Within PBE+D3(BJ), MoSSe (space group P-6m2) (-0.75% biaxial strain in the (0001) plane) is found to have a V/N of 18 Å³/atom.